Simulation summary

Lu<sub>0.208</sub>In<sub>1.792</sub>O<sub>3</sub> (Ia-3), random mixed crystal by DFT (r2SCAN) -> energy of formation -2.1 eV per atom
HfZr<sub>3</sub>O<sub>8</sub> (I-42m), (001) surface, top layer 2 O, then 2 Zr, from the bulk band edges by DFT (r2SCAN) -> ionization potential 8.2 eV
SnGeTe<sub>2</sub> (R3m), indium-on-tin substitution, in the growth regime where the defect forms most readily by r²SCAN+rVV10 with HSE06 band edges -> formation energy with Fermi level at valence band top (charge 0) 0.41 eV, formation energy with Fermi level at valence band top (charge -1) 0.41 eV
YAl<sub>7</sub>N<sub>8</sub> (Cm), (001) surface, top layer Al<sub>2</sub>N, then N, from the bulk band edges by DFT (r2SCAN) -> ionization potential 6.2 eV